Calculated properties

La2NiCuC (P4/mmm) was studied in PBEsol, where its bulk modulus equals 92 GPa.
Within HSE06, KTe (P63/mmc) is found to have a lowest optical phonon at the zone centre (negative if imaginary) of 29.69 cm⁻¹.